First-principles data

Formula	System	Functional	Remark	Result
the C40 TaSi2(0001) / 7 atomic planes of N-terminated rock-salt TiN(111) / C40 TaSi2(0001) junction	listed from the bottom up, matched at 3:7:3 surface cells, strained by up to 3%, each crystal's close-packed rows turned from the last one's by 17° then 17°	r²SCAN	this method missed its lab check; an idealized interface	work of adhesion at the upper TiN/TaSi₂ interface 2.74 J/m²
the bcc Mo(110) / 2 atomic planes of bcc Ta(110) / bcc Mo(110) junction	listed from the bottom up, strained by up to 3.1%, close-packed rows parallel	RPBE	the same calculation in r2SCAN missed its lab check; an idealized interface	adhesion energy of the Ta/upper Mo interface 5.25 J/m²
MnP-type NiSi(010) on both sides of 7 atomic planes of Ti-terminated rock-salt TiN(111)	films in order from the bottom, supercell of 4/15/4 surface cells, strained ≤ 3.7% to match, close-packed rows of each film at 5° then 5° to those of the film below	RPBE	the same calculation in r2SCAN missed its lab check; an idealized interface	work of adhesion at the upper TiN/NiSi interface 3.58 J/m²
CsCl-type RuAl(110) / 4 atomic planes of Mo2N (fcc metal with ordered N in half of its octahedral holes)(001) / CsCl-type RuAl(110) junction	films in order from the bottom, supercell of 7/5/7 surface cells, strained ≤ 1.2% to match, close-packed rows of each film at 9° then 9° to those of the film below	RPBE	the same calculation in r2SCAN missed its lab check; an idealized interface	work of adhesion at the upper Mo₂N/RuAl interface 2.58 J/m²
fcc-Cu(111)/rs-TaC(001)/fcc-Cu(111) with a 4-atomic-layer TaC film	layers named in order from the bottom, domain matching 9:5:9 in surface cells, strain within 1.3%, close-packed rows offset in azimuth by 16° then 16° relative to the preceding layer, two leads crystallographically aligned	PBEsol	the same calculation in r2SCAN missed its lab check; an idealized interface	adhesion energy between the TaC and the upper Cu 2.13 J/m²
the coincidence interface of Ru(0001) with N-terminated wurtzite AlN(000-1)	matched at 4:3 surface cells, rotated by 30°, AlN strained by 0.5% and 0.5%	r²SCAN	this method missed its lab check; an idealized interface	work of adhesion (W_adh) 3.52 J/m²
fcc Ir(111) / 4 atomic planes of W2N (fcc metal with ordered N in half of its octahedral holes)(001) / fcc Ir(111) junction	layers named in order from the bottom, domain matching 15:5:15 in surface cells, strain within 2.8%, close-packed rows offset in azimuth by 4° then 4° relative to the preceding layer, two leads crystallographically aligned	r²SCAN	this method missed its lab check; an idealized interface; a layer is distorted or partly rebuilt	adhesion energy between the W₂N and the upper Ir 4.62 J/m²
fcc Cu(111) / Al3-terminated C15 Al2Ca(111) junction	layers listed bottom to top, 19:4 commensurate supercell, up to 1.2% strain, close-packed directions misaligned by 23° between successive crystals	r²SCAN	this method missed its lab check; an idealized interface; a layer is distorted or partly rebuilt	work of adhesion of Al₂Ca on Cu 2.53 J/m²
junction of (110)-oriented bcc W with (111)-oriented fcc Rh	layers listed bottom to top, 5:6 commensurate supercell, up to 1.9% strain, close-packed directions misaligned by 19° between successive crystals	RPBE	the same calculation in r2SCAN missed its lab check; an idealized interface; a lower structure may exist	W_adh, Rh on W 4.47 J/m²
the hcp Ru(0001) / fcc Ir(111) junction	listed from the bottom up, strained by up to 0.3%, close-packed rows parallel	PBEsol	the same calculation in r2SCAN missed its lab check; an idealized interface	W_adh, Ir on Ru 5.86 J/m²
coincidence interface of Al3Sc(111) with Ti-terminated TiN(111)	coincidence-site match of 1:4 surface cells, θ = 0°, TiN strain -3.4%, -3.4%	PBEsol	the same calculation in r2SCAN missed its lab check; an idealized interface; the partner is strained, as a thick film wouldn't be; its electronic or magnetic state is unsure	work of adhesion (W_adh) 4.09 J/m²
the hcp Ru(0001) / P63/mmc Al3Ir(11-20) junction	listed from the bottom up, matched at 17:2 surface cells, strained by up to 2.5%, each crystal's close-packed rows turned from the last one's by 9°	RPBE	the same calculation in r2SCAN missed its lab check; an idealized interface	work of adhesion of Al₃Ir on Ru 3.44 J/m²